First-principles data

- reaction AlH3(N(CH3)3)* → AlH3* + N(CH3)3* on Al-terminated θ-CuAl2(001) precovered with 2.2 hfac per nm², 1.83 nm² cell, hfac: hexafluoroacetylacetonate: r2SCAN+rVV10//rev-vdW-DF2 (remark: the same calculation in rev-vdW-DF2 missed its lab check on clean surfaces' barriers; the surface itself rearranges; the layer rearranges into a lower form than its reference; the layer has a lower arrangement that the search missed; counts from the reactant's rearranged layer; the search may have missed a lower arrangement of the layer; no saddle, and the path may rise further) energy of the highest point on the proposed path relative to the adsorbed reactant 1.11 eV
- HfNBr3* dissociation to HfBr3* and N* on HfN(100) with mixed Hf/N termination: rev-vdW-DF2 (remark: this method missed its lab check; no saddle, and the path may rise further) energy of the highest point on the proposed path relative to the adsorbed reactant 2.92 eV
- reaction Ti(CH3)2Cp2* → Ti(cyclo[CCHCHCHCH])(CH3)2(Cp)* + H* on Si-terminated C54-TiSi2(111) precovered with 3.9 N(CH3)2 per nm², 1.82 nm² surface supercell: optB88-vdW//rev-vdW-DF2 (remark: the same calculation in rev-vdW-DF2 missed its lab check on clean surfaces' barriers; the surface itself rearranges; the layer rearranges into a higher form than its reference, and a lower one may exist; the search may have missed a lower arrangement of the layer; the barrier may be far too high, as the top wasn't joined to the reactant; no saddle, as the path falls straight to the products) energy of the highest point on the proposed path relative to the adsorbed reactant 2.33 eV, barrier along the proposed path, relative to the gas-phase reactant 1.57 eV
- the reaction SiHBr2* → SiHBr* + Br* on Si-terminated tetragonal WSi2(112): optB88-vdW//rev-vdW-DF2 (remark: the same calculation in rev-vdW-DF2 missed its lab check; no saddle, as the path falls straight to the products) energy of the highest point on the proposed path relative to the adsorbed reactant 0.22 eV
- Si3H8* → SiH3SiH2SiH2* + H* step on a NiSi(111) slab with Ni/Si termination and 0.6 iPr-dad per nm² already adsorbed, 1.54 nm² cell, iPr-dad: 1,4-diisopropyl-1,4-diazabutadiene: RPBE//rev-vdW-DF2 (remark: an adsorbed state may be short-lived; getting through the layer probably has a higher barrier; no saddle, as the path falls straight to the products; the reactant is unbound in this method, so this means little) energy of the highest point on the proposed path relative to the adsorbed reactant 0.18 eV
- cleavage of chlorine from surface-bound SiHCl2, with SiHCl and Cl both staying adsorbed, on tetragonal MoSi2(112) terminated by silicon: r2SCAN+rVV10//rev-vdW-DF2 (remark: the same calculation in rev-vdW-DF2 missed its lab check; no saddle, as the path falls straight to the products) energy of the highest point on the proposed path relative to the adsorbed reactant 0.27 eV
- reaction Ir(C2H4)2(Cp)* → Ir(cyclo[CCHCHCHCH])(C2H4)2* + H* on Ir(211) precovered with 7.7 CO per nm², 1.82 nm² surface supercell: r2SCAN+rVV10//rev-vdW-DF2 (remark: the same calculation in rev-vdW-DF2 missed its lab check on clean surfaces' barriers; the barrier may be far too high, as the top wasn't joined to the reactant; no saddle, as the path falls straight to the products) energy of the highest point on the proposed path relative to the adsorbed reactant 1.17 eV
- dissociation of adsorbed Al(CH3)3Cl into adsorbed Al(CH3)2Cl and CH3 on the Al-terminated Ni2Al3(10-11) surface: optB88-vdW//rev-vdW-DF2 (remark: the same calculation in rev-vdW-DF2 missed its lab check; no saddle, as the path falls straight to the products) energy of the highest point on the proposed path relative to the adsorbed reactant 0.21 eV
- loss of one CH3CH(CH2)CH3 ligand from adsorbed Al(CH3CH(CH2)CH3)3 to give adsorbed Al(CH3CH(CH2)CH3)2 and adsorbed CH3CH(CH2)CH3 on Al/Sc-terminated Al3Sc(111) carrying 3.4 N(CH3)2 per nm², 2.03 nm² surface supercell: RPBE//rev-vdW-DF2 (remark: the layer rearranges into a higher form than its reference, and a lower one may exist; the barrier may be far too high, as the top wasn't joined to the reactant; getting through the layer probably has a higher barrier; no saddle, as the path falls straight to the products; the reactant is unbound in this method, so this means little) energy of the highest point on the proposed path relative to the adsorbed reactant 3.00 eV
- the reaction Ni(Me-amd)2* → Ni(Me-amd)* + Me-amd* on Al/Ni-terminated NiAl(110) precovered with 12.2 Al per nm², 1.64 nm² cell, Me-amd: N,N'-dimethylacetamidinate: RPBE//rev-vdW-DF2 (remark: the surface itself rearranges; an adsorbed state may be short-lived; the barrier may be far too high, as the top wasn't joined to the reactant; no saddle, as the path falls straight to the products; further bonds break past the saddle) energy of the highest point on the proposed path relative to the adsorbed reactant 1.17 eV
- dissociation of adsorbed Zr(C2H4)I3 into adsorbed ZrI3 and C2H4 on the Al-terminated (110) surface of D0₂₃ ZrAl3: r2SCAN+rVV10//rev-vdW-DF2 (remark: the same calculation in rev-vdW-DF2 missed its lab check; no saddle was found on the path) energy of the highest point on the proposed path relative to the adsorbed reactant 0.73 eV
- splitting of surface-bound SiH3SiH2SiH2 into surface-bound SiH2SiH2 and SiH3 on the Si-terminated (210) face of HfSi (b shortest, a longest): optB88-vdW//rev-vdW-DF2 (remark: the same calculation in rev-vdW-DF2 missed its lab check; an adsorbate has partly split; no saddle was found on the path) energy of the highest point on the proposed path relative to the adsorbed reactant 0.47 eV
- MoO2I2* → MoO2I* + I* on Mo(110) precovered with 3.6 C2H5/nm², 1.12 nm² surface supercell: r2SCAN+rVV10//rev-vdW-DF2 (remark: the same calculation in rev-vdW-DF2 missed its lab check on clean surfaces' barriers; the layer rearranges into a higher form than its reference, and a lower one may exist; no saddle, as the path falls straight to the products) energy of the highest point on the proposed path relative to the adsorbed reactant 0.08 eV, barrier along the proposed path, relative to the gas-phase reactant -5.61 eV
- Ni(CO)4 dissociation into Ni(CO)3 and CO on the Ni-terminated (100) surface of δ-Ni2Si (lattice axes b < a < c): optB88-vdW//rev-vdW-DF2 (remark: the same calculation in rev-vdW-DF2 missed its lab check; it probably has a faster way to split; no saddle, as the path falls straight to the products) energy of the highest point on the proposed path relative to the adsorbed reactant 0.21 eV, barrier along the proposed path, relative to the gas-phase reactant -1.88 eV
- decomposition of Co(CO)3(NO)* to Co(CO)3* + NO* on CH3CH(CH2)CH3-covered Al/Co-terminated CoAl(110) at 2.2 CH3CH(CH2)CH3/nm², 0.91 nm² surface supercell: r2SCAN+rVV10//rev-vdW-DF2 (remark: the same calculation in rev-vdW-DF2 missed its lab check on clean surfaces' barriers; an adsorbed state may be short-lived; it may split as it lands; the layer rearranges into a higher form than its reference, and a lower one may exist; the barrier may be far too high, as the top wasn't joined to the reactant; no saddle, as the path falls straight to the products; the slab's lower magnetic state isn't used) energy of the highest point on the proposed path relative to the adsorbed reactant 0.47 eV
- dissociation of Mo(PF3)2* into Mo(PF3)* and PF3* on Mo/N-terminated β-Mo2N(001): rev-vdW-DF2 (remark: this method missed its lab check; the barrier may be far too high, as the path may not begin at the reactant's lowest pose; no saddle, as the path falls straight to the products) energy of the highest point on the proposed path relative to the adsorbed reactant 0.78 eV
- Al(CH3)2Cl* → Al(CH3)Cl* + CH3* on Ta-precovered, Al-terminated Al3Ta(110) (17.9 Ta/nm²), 1.4 nm² surface supercell: rev-vdW-DF2 (remark: this method missed its lab check on clean surfaces' barriers; a bond is so stretched that an adsorbate may be little more than its pieces; an adsorbed state may be short-lived; it may split as it lands; no saddle, as the path falls straight to the products; further bonds break past the saddle) energy of the highest point on the proposed path relative to the adsorbed reactant 0.02 eV
- Si2H6* → 2 SiH3* over Cl-covered, Si-terminated NiSi2(111) at an Cl density of 9.5 nm⁻², 1.15 nm² surface supercell: r2SCAN+rVV10//rev-vdW-DF2 (remark: the same calculation in rev-vdW-DF2 missed its lab check on clean surfaces' barriers; the surface itself rearranges; the layer rearranges into a higher form than its reference, and a lower one may exist; no saddle, and the path may rise further) energy of the highest point on the proposed path relative to the adsorbed reactant 3.85 eV, highest energy on the proposed pathway, referenced to products adsorbed on separate slabs 2.80 eV, barrier along the proposed path, relative to the gas-phase reactant 3.60 eV
- the reaction O3* → O2* + O* on Ru(10-15) precovered with 1.2 dmpd per nm², 1.69 nm² cell, dmpd: 2,4-dimethylpentadienyl: r2SCAN+rVV10//rev-vdW-DF2 (remark: the same calculation in rev-vdW-DF2 missed its lab check on clean surfaces' barriers; an adsorbed state may be short-lived; it may split as it lands; no saddle was found on the path) energy of the highest point on the proposed path relative to the adsorbed reactant 0.00 eV, highest energy on the proposed pathway, referenced to products adsorbed on separate slabs 3.54 eV
- SiH2I2* → SiH2I* + I* on Si-terminated CoSi2(111) with 4.0 Cp nm⁻² preadsorbed, 1.49 nm² surface supercell: RPBE//rev-vdW-DF2 (remark: the layer has a lower arrangement that the search missed; a lower path may have been missed; no saddle, and the path may rise further; the reactant is unbound in this method, so this means little) energy of the highest point on the proposed path relative to the adsorbed reactant 2.06 eV
- the reaction NbI5* → NbI4* + I* on Si-terminated NbSi2(10-12) precovered with 13.7 Si per nm², 1.53 nm² cell: optB88-vdW//rev-vdW-DF2 (remark: the same calculation in rev-vdW-DF2 missed its lab check on clean surfaces' barriers; the surface itself rearranges; the layer has a lower arrangement that the search missed; the barrier may be too high, as the path starts above the reactants' lowest state; no saddle was found on the path) energy of the highest point on the proposed path relative to the adsorbed reactant 0.29 eV
- decomposition of Co(CO)4* to Co(CO)3* + CO* on CH3-covered Co/Si-terminated CoSi(100) at 5.1 CH3/nm², 1.17 nm² surface supercell: RPBE//rev-vdW-DF2 (remark: a pose with a barely broken bond is lower; an adsorbed state may be short-lived; it may split as it lands; the barrier may be too low, as DFT didn't follow the whole path; no saddle was found on the path) energy of the highest point on the proposed path relative to the adsorbed reactant 0.18 eV
- reaction Rh(acac)(cod)* → Rh(cod)* + acac* on Rh(211) precovered with 7.3 CO per nm², 1.78 nm² cell, acac: acetylacetonate, cod: 1,5-cyclooctadiene: RPBE//rev-vdW-DF2 (remark: no saddle, and the path may rise further; the reactant is unbound in this method, so this means little) energy of the highest point on the proposed path relative to the adsorbed reactant 0.55 eV